DFT results

| formula | system | theory | remark | result |
|---|---|---|---|---|
| gas-phase ligand exchange ScCp2Cl + Al(CH3)3 → Sc(CH3)Cp2 + Al(CH3)2Cl | - | ωB97X-D3(BJ) | - | interatomic distance R(Sc-C) of the newly created bond in the first product 2.22 Å; Mayer bond order between the newly bonded Sc and C atoms in the first product 1.03; q_Hirshfeld(Sc) in product 1 0.47 e; length of the newly formed Al–Cl bond in the second product 2.11 Å; Mayer bond order of the second product's new aluminum–chlorine bond 1.14; Al Hirshfeld charge (product 2) 0.58 e |
| Nb(110) with 7.3 F per nm² on its terrace | etch step *NbOF + *F → NbOF2(g) (the Nb is an adatom, and takes F from the terrace), 1.23 nm² cell | transition-state theory on r²SCAN+rVV10 | not checked against measurements; a higher saddle may lie on the way; a structure isn't fully relaxed; its electronic state is in doubt; the products lie above the transition state | log10 of the rate constant of the barrier-crossing step at 25 °C, with k in s⁻¹ 3.7; log10 of the rate constant of the barrier-crossing step at 250 °C, with k in s⁻¹ 8.0; log10 of the rate constant of the barrier-crossing step at 600 °C, with k in s⁻¹ 10.3 |
| amorphous InZnO_x (In/Zn = 1/2) | O atom (neighbours Zn at 1.88 Å (which has 3 O), In at 2.16 Å (5 O), In at 2.23 Å (6 O), In at 2.51 Å (6 O); 2.62 Å from the defect) at an O vacancy (charge +2; the missing O was bonded to 2 In and 2 Zn; nearest metals In at 2.2 Å, Zn at 2.3 Å, Zn at 2.4 Å, In at 2.6 Å and Zn at 3.4 Å), broadening = 1 eV, energy calibrated to expt. ZnO peak | LAK with a full core hole on r²SCAN geometries | such values missed their lab check; a learned potential made the glass; includes a lasting rearrangement of the glass | onset energy of the oxygen K-edge NEXAFS spectrum at the 0.25 Mb level 530.84 eV; O K-edge XAS intensity-weighted average energy (IWAE, 528–548 eV) 538.38 eV; O K-edge NEXAFS peak position (1st of 4) 533.1 eV; O K-edge absorption peak energy (2nd of 4 peaks) 537.6 eV; position of the 3rd of 4 oxygen K-edge X-ray absorption peaks 539.2 eV; O K-edge XAS peak position (4th of 4 peaks) 544.5 eV |
| amorphous InGaO_x (In/Ga = 2/1) | Ga atom (bonded to 5 O; 3.36 Å from the defect) at an O vacancy holding one H (charge +1; as H on metal; the missing O was bonded to 2 In and 1 Ga; nearest metals Ga at 1.9 Å, In at 2.3 Å, In at 2.6 Å, In at 3.2 Å and In at 3.4 Å) | HSE06 on r²SCAN geometries | such values missed their lab check; a learned potential made the glass | ⁷¹Ga quadrupole coupling constant (C_Q) -13.0 MHz |
| amorphous multicomponent oxide with In, Ga and Zn cations in a mole ratio of 3:1:1 | Zn atom (bonded to 5 O; to 4 O without the defect; 3.97 Å from the defect) at interstitial H (charge -1; as H on metal; nearest metals Zn at 1.6 Å, Ga at 1.8 Å, In at 3.1 Å, In at 3.3 Å and In at 3.3 Å) | r²SCAN | not checked against measurements; a learned potential made the glass; usually not the lowest form at this charge; without the cell's charged background, about 0.2 eV higher per unit of positive charge; with the core hole its sign may differ | ΔEB(Zn 1s, initial state) with respect to the pristine-film Zn average -0.19 eV; initial-state Zn 1s core-level shift (CLS) from the same atom's binding energy in the pristine structure 0.10 eV |
| amorphous multicomponent oxide with In, Ga and Zn cations in a mole ratio of 2:1:1 | In atom (bonded to 5 O; 3.76 Å from the defect) at an O vacancy with one H 2.1 Å away (charge -1; as H on metal; the missing O was bonded to 2 Ga and 1 Zn; the metals nearest to the vacant site are Ga at 1.6 Å, Zn at 1.9 Å, Ga at 1.9 Å, Ga at 2.7 Å and Zn at 3.4 Å) | r²SCAN | such values missed their lab check, which had only other elements; a learned potential made the glass; it may ionize in a larger cell; metals trap two of the electrons, and in HSE06 such forms are almost never as stable as charge +1 | ¹¹⁵In quadrupolar coupling constant C_Q 352 MHz; ηQ 0.46 |
| GaAs(110) surface without adsorbates | reaction CCl4(g) → CCl3* + Cl* (dissociative adsorption; CCl3 goes to the As atom and Cl to the Ga atom) at two top atoms that face each other across a trough (bare Ga and bare As), surface cell area 1.35 nm² | transition-state theory on rev-vdW-DF2//r²SCAN+rVV10 | r2SCAN+rVV10 missed its lab check on barriers; its electronic state is in doubt; the path was followed in a higher electronic state | log10 of the reaction rate per free site in s⁻¹ from the gas at 1 Torr and 400 °C 1.8; log10 of the reaction rate per free site in s⁻¹ from the gas at 1 Torr and 550 °C 2.0; log10 of the reaction rate per free site in s⁻¹ from the gas at 1 Torr and 700 °C 2.1; log10 of the rate coefficient in s⁻¹ for crossing the barrier out of the adsorbed state at 400 °C 9.8; log10 of the rate coefficient in s⁻¹ for crossing the barrier out of the adsorbed state at 550 °C 10.4; log10 of the rate coefficient in s⁻¹ for crossing the barrier out of the adsorbed state at 700 °C 10.8 |
| amorphous InZnO_x (In/Zn = 1/5) | H atom (neighbours Zn at 1.66 Å (which has 3 O), Zn at 1.68 Å (3 O); nearest O at 2.60 and 2.76 Å) at interstitial H (charge -1; as H on metal; nearest metals Zn at 1.7 Å, Zn at 1.7 Å, Zn at 2.9 Å, Zn at 3.1 Å and Zn at 3.2 Å) | HSE06 on r²SCAN geometries | such values missed their lab check, which had only other elements; a learned potential made the glass; usually not the lowest form at this charge | ²H NMR quadrupolar coupling parameter C_Q 0.059 MHz; ηQ 0.56 |
| InGaZnO4 (amorphous, quench rate = 3 K/ps) | O atom (bonded to 2 Ga and 1 Zn; 2.28 Å from the defect) at an O vacancy with one H 2.4 Å away (charge -1; as H on metal; the missing O was bonded to 2 Ga and 1 Zn; the metals nearest to the vacant site are Zn at 1.4 Å, Ga at 1.4 Å, Ga at 2.0 Å, Zn at 3.4 Å and Zn at 3.7 Å) | r²SCAN | such values missed their lab check; a learned potential made the glass; it may ionize in a larger cell; metals trap two of the electrons, and in HSE06 such forms are almost never as stable as charge +1 | ¹⁷O QCC (C_Q) -6.37 MHz; ηQ 0.78 |
| AlN(0001), with three F for every four top Al atoms | etch step *AlF + HF(g) → *AlF-F + H (on 1 N) (HF splitting its H-F bond), at a site with one Al that starts bonded to F at 1.67, N at 1.91, N at 1.93 and N at 1.93 Å, 1.00 nm² cell | r²SCAN+rVV10 | the polar slab has an unscreened field; the saddle covers only a later part of the step | change Δp in the outward component of the cell's electric dipole moment from the starting surface to the activated complex 0.23 e Å |
| t-phase Hf0.25Zr0.75O2 (P42/nmc) with 6.25% Gd (cation-site basis) and 1.56% compensating O vacancies (O-site basis) | zero stress, one Zr23Hf7Gd2O63 special quasirandom structure (SQS) | r²SCAN+rVV10 | not checked against measurements | BH 177 GPa; VRH shear modulus 62 GPa |
| aqueous [WOCl(OH)4]²⁻ | octahedral, doublet | ωB97M-V/SMD//B3LYP-D4 with no outer waters | - | WBI(W–Cl) 0.43; tungsten–oxo Wiberg bond order (WBO) 1.62; lowest W–OH Wiberg bond index 0.53; largest Wiberg index between tungsten and any coordinated OH⁻ 0.69 |